Computed values

amorphous SiOCN network in which 11% of the atoms are hydrogen (simulation cell Si40O40N18C10H14), reaction Si-C + HCl → Si-Cl + H-C of one molecule with one Si-C bond, at one 1.98 Å bond picked for a low product, with the attacked Si bonded to 2 O, 1 N and 1 C, and the leaving C to 2 H and 2 Si at angles of 97°, 109° and 140° to the bond, in the product by r2SCAN+rVV10 (remark: the glass is a bond-switching model) => d(Si–C) between the attacked and leaving atoms 3.58 Å, distance from the molecule-derived Cl to the attacked Si site 2.04 Å, Cl(molecule)–H(transferred) distance 2.71 Å, leaving C–transferred H separation 1.09 Å
amorphous organosilica (SiCOH) with a quarter of its siloxane linkages replaced by Si-CH2-Si (represented by Si32C16O48H32), reaction Si-C + HBr → Si-Br + H-C of one molecule with one Si-C bond, at one 1.85 Å bond picked as typical, with the attacked Si bonded to 2 O and 2 C, and the leaving C to 2 H and 2 Si at angles of 110°, 110° and 111° to the bond, with the molecule beside it, before it reacts by r2SCAN+rVV10 (remark: the glass is a bond-switching model) => d(Si–C) between the attacked and leaving atoms 1.85 Å, distance from the molecule-derived Br to the attacked Si site 4.52 Å, Br(molecule)–H(transferred) distance 1.44 Å, leaving C–transferred H separation 3.70 Å
amorphous silicon oxycarbide with 9% C and no H (modelled as Si42C10O64), reaction Si-C + HBr → Si-Br + H-C of one molecule with one Si-C bond, at one 1.97 Å bond picked for a low transition state, with the attacked Si bonded to 2 O and 2 C, and the leaving C to 4 Si at angles of 84°, 104° and 129° to the bond, with the molecule beside it, before it reacts by r2SCAN+rVV10 (remark: the glass is a bond-switching model) => d(Si–C) between the attacked and leaving atoms 1.98 Å, distance from the molecule-derived Br to the attacked Si site 4.00 Å, Br(molecule)–H(transferred) distance 1.43 Å, leaving C–transferred H separation 4.09 Å
hydrogenated amorphous silicon-carbon alloy (a-SiC:H) with 42 at.% H (model composition Si40C44H60), reaction Si-CH3 + CH3OH → Si-OCH3 + CH4 of one molecule with one Si-CH3 bond, at one 1.86 Å bond picked as typical, with the attacked Si bonded to 4 C, and the leaving C to 3 H and 1 Si at angles of 107°, 113° and 114° to the bond, with the molecule beside it, before it reacts by r2SCAN+rVV10 (remark: the glass is a bond-switching model) => d(Si–C) between the attacked and leaving atoms 1.87 Å, distance from the molecule-derived O to the attacked Si site 5.24 Å, O(molecule)–H(transferred) distance 0.97 Å, leaving C–transferred H separation 5.37 Å
low-k organosilicate glass (SiCOH) with a 1:3 CH3:Si ratio (Si30C10O55H30 supercell), reaction Si-CH3 + H2S → Si-SH + CH4 of one molecule with one Si-CH3 bond, at one 1.84 Å bond picked for a low transition state, with the attacked Si bonded to 3 O and 1 C, and the leaving C to 3 H and 1 Si at angles of 111°, 111° and 111° to the bond, with the molecule beside it, before it reacts by r2SCAN+rVV10 (remark: the glass is a bond-switching model) => d(Si–C) between the attacked and leaving atoms 1.84 Å, distance from the molecule-derived S to the attacked Si site 4.13 Å, S(molecule)–H(transferred) distance 1.34 Å, leaving C–transferred H separation 3.12 Å